Computed values

FeZnPO$_{5}$ (P$\bar{1}$, triclinic)
functional: r2SCAN
lattice constant a: 5.449 Å
lattice constant b: 5.450 Å
lattice constant c: 7.003 Å

InRhNbLi (F$\bar{4}$3m, cubic)
functional: HSE06
lattice constant a: 6.284 Å
density: 8.500 g/cm³
mean distance to the nearest neighbour: 2.721 Å
mean distance from Li to its 8 nearest neighbours: 2.721 Å

Al$_{3}$CuZr$_{3}$Si$_{2}$ (P31m, trigonal), Pb on the Al site (Pb$_\text{Al}$), 1 in 9
functional: r2SCAN
lattice constant a: 6.822 Å
lattice constant c: 3.795 Å
mean distance from the doped site to its 12 nearest neighbours: 2.936 Å
change in volume per atom: 2.195 %

Bi$_{2}$Ba$_{4}$O (I4mm, tetragonal)
functional: r2SCAN
lattice constant a: 5.291 Å
lattice constant c: 18.94 Å
density: 6.158 g/cm³
mean distance to the nearest neighbour: 3.054 Å
shortest distance between two atoms: 2.673 Å